Simulation summary

ωB97M-V/SMD//B3LYP-D4 predicts that the aqueous cleavage of the Ge-O bond of Ge(GeH3)3-OH (a cluster model of germanium) by F⁻ (associative pathway, 3 additional explicit waters, etchant concentration 1 mol/L) (remark: this method missed its lab check; no saddle was found, so a constrained structure stands in for it) has a relative Gibbs energy of TS1 (Ge-F formation, 25 °C, separated reactants taken as zero) of 62.6 kJ/mol.
ωB97M-V/C-PCM//B3LYP-D4 gives H<sub>2</sub>PO<sub>4</sub>⁻-mediated Si–O bond scission in the SiO<sub>2</sub> model cluster SiF<sub>3</sub>-OSi(OH)<sub>3</sub> in water (associative pathway, 3 additional explicit waters, etchant concentration 1 mol/L) (remark: this method missed its lab check; no saddle was found, so a constrained structure stands in for it) a relative Gibbs energy of TS1 (Si-O formation, 25 °C, separated reactants taken as zero) of -4.0 kJ/mol.
r2SCAN-D4/SMD//B3LYP-D4 predicts that Si–Ge oxidation by H<sub>2</sub>O<sub>2</sub>(aq) in SiGe modeled as the Si(OH)<sub>3</sub>-GeH<sub>3</sub> cluster (multistep oxidation in 1 M etchant with 3 extra explicit solvent waters) (remark: this method missed its lab check; in ωB97M-V/SMD it lies below a neighboring minimum, so is no barrier from that side) has a G(TS1) − G(separated reactants) for Si–O bond formation with H transfer at 25 °C of 56.0 kJ/mol.
PBE0-D3(BJ)/SMD//B3LYP-D4 predicts that the aqueous oxidation of the Si-H bond of Si(OSiH3)2(SiH3)-H (a cluster model of silicon's native oxide) by HO2⁻ (multistep oxidation in 1 M etchant with 3 extra explicit solvent waters) (remark: this method missed its lab check; no saddle was found, so a constrained structure stands in for it; in ωB97M-V/SMD it lies below a neighboring minimum, so is no barrier from that side) has a relative Gibbs energy of TS1 (Si-O formation, 25 °C, separated reactants taken as zero) of 23.2 kJ/mol.
ωB97M-V/C-PCM//B3LYP-D4 predicts that the aqueous cleavage of the Ge-Ge bond of GeH2(GeH3)-GeH3 (a cluster model of germanium) by F⁻ with NH4⁺ (3 further explicit waters, etchant at 1 mol/L, its parts already together, direct path with no adduct) (remark: this method missed its lab check; no saddle was found, so a constrained structure stands in for it) has a G(TS1) − G(separated reactants) for Ge-F formation and Ge-Ge cleavage at 25 °C of 148.0 kJ/mol and a free energy of the second transition state (formation of the Ge–O bond) relative to the isolated reactants at 25 °C of 149.2 kJ/mol.
ωB97M-V/SMD//B3LYP-D4 gives the aqueous oxidation of the Si-C bond of SiF3-CH3 (a cluster model of a low-k organosilicate) by HO2⁻ (multistep oxidation in 1 M etchant with 3 extra explicit solvent waters) (remark: this method missed its lab check; no saddle was found, so a constrained structure stands in for it; in ωB97M-V/SMD it lies below a neighboring minimum, so is no barrier from that side; a structure keeps a stray imaginary mode) a relative Gibbs energy of TS1 (Si-O formation, 25 °C, separated reactants taken as zero) of 20.1 kJ/mol.
PBE0-D3(BJ)/SMD//B3LYP-D4 gives HF<sub>2</sub>⁻-mediated Si–Sn bond scission in the SiGeSn model cluster SiF<sub>3</sub>-SnH<sub>3</sub> in water (associative pathway, 3 additional explicit waters, etchant concentration 1 mol/L) (remark: this method missed its lab check; no saddle was found, so a constrained structure stands in for it) a relative Gibbs energy of TS1 (Si-F formation, 25 °C, separated reactants taken as zero) of 28.0 kJ/mol.
ωB97M-V/C-PCM//B3LYP-D4 predicts that Si cluster model SiH(SiH<sub>3</sub>)<sub>2</sub>-H undergoing Si-H oxidation by aqueous HO<sub>2</sub>⁻ (1 further explicit water, etchant at 1 mol/L, multistep oxidation) (remark: this method missed its lab check; in ωB97M-V/SMD it lies below a neighboring minimum, so is no barrier from that side; with so few waters the separated reactants lie too high, so the etchant seems too reactive) has a relative Gibbs energy of TS1 (Si-O formation, 25 °C, separated reactants taken as zero) of 11.0 kJ/mol.